First-principles data

crystal  system  method  remark  result
otherwise clean Si(111)-2×2 with adatoms  reaction H* + H* → H2(g) (recombinative desorption) at an adatom and the nearest rest atom (Si-H and Si-H), 1.54 nm² cell  r2SCAN+rVV10  -  zero-point correction to the activation barrier -0.13 eV; zero-point vibrational contribution to the energy of reaction to the separated products -0.17 eV
α-quartz SiO2(0001) with 9.7 OH per nm², all in geminal Si(OH)2 pairs  etch step (*O)2Si(OH)2 + HF(g) + HF(g) → (*O)SiF(OH)2 + *OH + HF(g) (HF breaking the Si-O back bond, with a second HF as the proton's relay), surface area of 1.44 nm² per cell  r2SCAN+rVV10  the saddle covers only a later part of the step  zero-point energy correction to the activation barrier, relative to the adsorbed state 0.03 eV; zero-point contribution to the energy of the transition state above the separated reactants 0.19 eV